First-principles data

| crystal | symmetry | case | functional | remark | result | experimental value |
|---|---|---|---|---|---|---|
| RuNiAl4 | R-3m | on the lattice of RuNiSi4 | DFT-PBE | - | density of states within about 0.2 eV of the Fermi energy 0.513 states/eV per atom | - |
| F1 N1 Ni2 | P-4m2, #115 | - | PET-OMAD-S (machine-learned potential) | - | elastic stiffness c44 35.17 GPa; ν_VRH 0.353; longitudinal sound speed in the polycrystalline material 5.656 km/s; polycrystalline transverse sound velocity 2.698 km/s; Debye characteristic temperature from elastic data 420.0 K | - |
| strontium aluminum niobate | P4/mmm, #123 | - | SevenNet-l3i5 (machine-learned potential) | - | volume 12.5 A^3/atom | - |
| Li1 Na1 Nb1 O6 Ta1 | R3, #146 | -1.6% biaxial strain in the (0001) plane | HSE06@PBE | - | calculated lowest direct bandgap 5.218 eV | - |
| chromium tetraboride | Pnnm, #58 | - | DFT (LDA) | - | calculated electronic band gap 0.00 eV | - |
| zinc-blende cadmium monosulfide | F-43m, #216 | - | GW (G0W0@LDA) | - | calculated electronic band gap 2.01 eV | band gap 2.4 eV (sphalerite) |
| Mo1 Te4 W1 | - | sheet | HSE06@PBE | - | electron affinity 3.21 eV | - |
| rock-salt hafnium(III) nitride | - | - | PW91 | without LO-TO splitting | highest-frequency Γ mode without LO–TO splitting 486 cm⁻¹ | - |
| NaCoMo2O8 | P-1 | - | PBE+U | - | length of lattice vector a 5.342 Å; lattice parameter b 5.619 Å; c lattice constant 13.99 Å | - |
| TiTaC | P3m1 | - | DFT-PBEsol | - | mass per unit volume 10.14 g/cm^3; mean nearest-neighbour distance 2.136 Å; length of lattice vector a 3.054 Å; c lattice constant 4.882 Å; average Ta-site bond length (3 nearest neighbors) 2.167 Å | - |
| cadmium tin nitride | R3m, #160 | - | MACE-MPA-0 (machine-learned potential) | without LO-TO splitting | highest-frequency Γ mode without LO–TO splitting 600 cm⁻¹ | - |
| In1 O6 Sc1 Zn3 | R3m, #160 | on the lattice of Zn3InGaO6 | DFT (r2SCAN) | - | harmonic mean of the directional hole effective masses 1.170 m0 | - |